optB86b-vdW+U gives Ni2PdO4 (Cmmm) (remark: not the ground state; doubtful: it includes the strain energy of another functional's geometry) an energy of mixing ΔE_mix (reference states: Ni3O4 and Pd3O4, both in space group Cmmm) of -499.2 meV atom⁻¹.